DFT (PBEsol) run on 4H-SiC, B substitutional on Si (BSi), 4H polytype, -1 charge state at the silicon h site finished: distance from B to C (the 4 nearest C) = 1.76 Å, stretching force constant between B and C (the 4 nearest C) = 3.2 eV/Å²